Computed values

When the reaction RuCl2(CO)3* → RuCl2(CO)2* + CO* on Ru/Si-terminated CsCl-type RuSi(110) precovered with 6.2 CH3 per nm² (0.97 nm² cell) is calculated with r2SCAN+rVV10//rev-vdW-DF2 (remark: the same calculation in rev-vdW-DF2 missed its lab check on clean surfaces' barriers; the surface itself rearranges; the layer rearranges into a higher form than its reference, and a lower one may exist; an adsorbed state may be short-lived), the activation barrier from the adsorbed reactant is 0.30 eV.

We ran PBEsol + harmonic transition-state theory on rescaled r2SCAN geometries and vibrations on diffusion of interstitial sulfur in hexagonal tantalum nitride (TaN) in P-62m, #189 (S on the N site with that N atom displaced, slowest direction, in the (001) plane) (remark: not checked against measurements; the small cell strains the interstitial, raising its energy; the small cell strains the saddle, raising its energy; one saddle of the network is mostly a move of host atoms, with an assumed prefactor; a lower path may have been missed; most of the impurity would be trapped at vacancies, so a measured diffusivity would be lower) and found that its log10 of the diffusivity in m²/s (100 °C) is -76.2, its log10 of the diffusivity in m²/s (400 °C) is -45.1, its log10 of the diffusivity in m²/s (800 °C) is -30.7, its activation energy of diffusion (Arrhenius slope at 400 °C) is 5.16 eV and its log10 of the diffusion prefactor D0 in m²/s (400 °C) is -6.5.